Calculations on a (110) film of Ir2Co2NiAl5 (about 8 Å thick ({101} on the underlying tetragonal axes), with Pt for the outermost Al) with LDA yield a work function of 4.85 eV. With optB88-vdW, we obtain for a (001)-oriented ZrTa₄C₅ surface (I4/mmm) (11.2 Å film) a work function of 3.94 eV. In experiments on Ta0.8Zr0.2C (alloy), the work function is 4.01 eV (polycrystal, 1800 K, effective work function for A = 120 A/cm2/K2, vacuum hot-pressed, thermionic emission). Calculations on the (10-10) surface of MgRh2 (P63/mmc) (13.2 Å film) with r2SCAN yield a work function of 4.05 eV. Calculations on the (100) surface of Pd4Au3Al (I4/mmm) (10.2 Å film) with WC yield a work function of 5.03 eV.